Crystal	Symmetry	System	Functional	Result
Ni₂Cu₂AlIn₂	Amm2	-	optPBE-vdW	D(E) averaged from about 0.4 eV below to about 0.4 eV above E_F 0.383 states/eV per atom
Nb₆CP₂	C2/m	neutral Nb vacancy (15-fold site), 27-atom supercell	PBEsol	D(E) averaged from about 0.4 eV below to about 0.4 eV above E_F 0.450 states/eV per atom
Mg₃RhAl₃Si₂	P31m	neutral Mg on the Al site, 54-atom supercell	SCAN	D(E) averaged from about 0.4 eV below to about 0.4 eV above E_F 0.314 states/eV per atom
ordered Sr₀.₂₅Ca₀.₇₅Au	P4/mmm	neutral Ca vacancy (site 2 of 3), 32-atom supercell	r2SCAN+SOC	D(E) averaged from about 0.4 eV below to about 0.4 eV above E_F 0.562 states/eV per atom
TiMo₇N₈	P6̄m2	-	WC	D(E) averaged from about 0.4 eV below to about 0.4 eV above E_F 0.418 states/eV per atom
Y₃InO	Pm3̄m	Cd substitutional on In, site fraction 1/8	r2SCAN	D(E) averaged from about 0.4 eV below to about 0.4 eV above E_F 0.555 states/eV per atom
Sr2RuCuZn6	C2/m	-	HSE06	D(E) averaged from about 0.4 eV below to about 0.4 eV above E_F 0.358 states/eV per atom
Pt₆Cu₅	P1	Zn substitutional on Cu (site 4 of 5), site fraction 1/15	r2SCAN+rVV10	D(E) averaged from about 0.4 eV below to about 0.4 eV above E_F 0.660 states/eV per atom
Cr₆AlP	Pm3̄	Bi substitutional on P, site fraction 1/4	r2SCAN+SOC	D(E) averaged from about 0.4 eV below to about 0.4 eV above E_F 0.699 states/eV per atom
Mg₂Sc₃Ag	P4/mmm	neutral Mg vacancy, 24-atom supercell	OFR2	D(E) averaged from about 0.4 eV below to about 0.4 eV above E_F 1.112 states/eV per atom
niobium diboride	P3̄m1	-	OFR2	D(E) averaged from about 0.4 eV below to about 0.4 eV above E_F 0.349 states/eV per atom
Sr₂Cu₃Ga₄Ge	P4̄m2	-	HSE06	D(E) averaged from about 0.4 eV below to about 0.4 eV above E_F 0.332 states/eV per atom
CuNi5Te8	I-4m2	neutral Ni vacancy (4-fold site), 28-atom cell	r2SCAN	D(E) averaged from about 0.4 eV below to about 0.4 eV above E_F 0.584 states/eV per atom
NiCu2	P-3m1	neutral Cu-on-Ni antisite, 27-atom cell	PBEsol	D(E) averaged from about 0.4 eV below to about 0.4 eV above E_F 0.649 states/eV per atom; spin polarisation near the Fermi level -8.70 %; maximum spin magnetic moment on a single atom 0.137 μB
Ba3Ir4In4	I-42m	neutral Ir-on-In antisite, 33-atom cell	MS0	D(E) averaged from about 0.4 eV below to about 0.4 eV above E_F 0.656 states/eV per atom
Sr₂IrRh₄Sb₃	P4̄m2	neutral Rh vacancy (site 1 of 3), 30-atom supercell	PBEsol	D(E) averaged from about 0.4 eV below to about 0.4 eV above E_F 0.715 states/eV per atom